Computed values

We ran HSE06 on an O vacancy holding one H (charge 0; as H on metal; the missing O was bonded to 2 In and 2 Zn; nearest metals Zn at 1.8 Å, Zn at 2.0 Å, Ga at 3.3 Å, In at 3.3 Å and In at 3.4 Å) in amorphous InGaZnO4 of low density (5.24 g/cm³) (remark: not checked against measurements; a learned potential made the glass; it may ionize in a larger cell) and found that its energy above the average of the two neighbouring charge states (positive values indicate a form that is never stable) is 1.24 eV.